Compound & Space group & System & Functional & Remark & Result \\
\hline
Ni₂Ge₂O₇ & C2/m, no. 12 & - & PBE+U & - & largest spin moment on one atom 1.550 μB \\
L10 iron palladium & P4/mmm, no. 123 & spin-restricted & WC & doubtful: it includes the strain energy of another functional's geometry & energy relative to the ferromagnetic start 710.1 meV per Fe atom \\
Mg6Ho14Rh3Co & Cm & - & GGA-PBE & - & volume 25.9 Å³/atom \\
ordered NbAs₀.₇₅P₀.₂₅ & P1, no. 1 & P1 ordering, 50% unlike pairs & vdW-DF-cx & doubtful: it includes the strain energy of another functional's geometry & energy relative to the Cm order 5.269 meV/atom \\